Simulation summary

## C₂H₈N₂ in an aqueous medium, singlet; ligand, in any protonation state: ethylenediamine
ωB97M-V/SMD//B3LYP-D4 with no outer waters results
HOMO energy: -8.885 eV
LUMO energy (may be a diffuse state): 1.430 eV
continuum solvation energy: -39.3 kJ/mol
dipole moment: 0.48 D

## [Mn(H₂PO₄)(H₂O)₅]+ in water, octahedral, sextet, ligand bound by 1 phosphoryl O, protonated at phosphoryl O ×2; ligand, in any protonation state: phosphate
ωB97M-V/SMD//B3LYP-D4 with no outer waters results
HOMO energy: -9.547 eV
LUMO energy (may be a diffuse state): 0.407 eV
continuum solvation energy: -389.1 kJ/mol
dipole moment (about the center of mass): 17.34 D

## [Co(C₂H₃O₃)(H₂O)₄]+ in water, octahedral, quartet, ligand bound by 1 alcohol OH and 1 carboxyl O, protonated at coordinated alcohol O; ligand, in any protonation state: glycolate
ωB97M-V/SMD//B3LYP-D4 with no outer waters results
HOMO energy: -10.045 eV
LUMO energy (may be a diffuse state): 0.457 eV
continuum solvation energy: -435.4 kJ/mol
dipole moment (about the center of mass): 19.78 D

## [LaF₃(OH)(H₂O)₃]- in aqueous media, distorted capped trigonal prismatic, singlet
ωB97M-V/SMD//B3LYP-D4 with no outer waters results
HOMO energy: -10.206 eV
LUMO energy (may be a diffuse state): 0.518 eV
continuum solvation energy: -352.2 kJ/mol
dipole moment (about the center of mass): 10.71 D